Computed values

a Mo vacancy near the interface of amorphous HfO2 on monolayer MoS2, 3.0 Å into the monolayer MoS2 from interface 1, at a site bonded to 6 S / r²SCAN+rVV10 (remark: one site in one model; a metastable level in HSE06; the carrier is trapped on other atoms nearby; not converged with the cell's size; the same calculation in HSE06 missed its lab check) / transition level above valence band of monolayer MoS2 (-1/-2) 1.22 eV
an O vacancy with added N near the interface of amorphous SiO2 on monolayer MoS2, 1.8 Å into the amorphous SiO2 from interface 1 / r²SCAN+rVV10 (remark: one site in one model; the same calculation in HSE06 missed its lab check) / transition level above valence band of monolayer MoS2 (0/-1) 0.77 eV